NaAuBr2 (Pmmn) by HSE06 hybrid DFT => calculated minimum direct band gap 4.14 eV, density 4.96 g/cm3, E_compound − E_competing phases 42 meV atom⁻¹
Tc4O11F6 (P-1) by r2SCAN+rVV10 => density 4.24 g/cm3, E_compound − E_competing phases 19 meV atom⁻¹, cohesive energy 4.69 eV atom⁻¹